α-cristobalite SiO2(101) with a single-silanol density of 4.9 nm⁻², band of the bend of OH bonded to Si (the higher in wavenumber of 2 such; one mode per cell) at the reacting site after the step Hf-O-H* + InMe3 → Hf-O-InMe2* + CH4 (earlier: HfCl4 binds at O-H and loses Cl as HCl, then H2O replaces the grafted group's Cl with OH, releasing HCl (three times)), lateral cell size 1.6 nm² / PBEsol (remark: such values missed their lab check in r2SCAN+rVV10; noisy force constants; the product may have lower forms) / ω_harm 1072 1/cm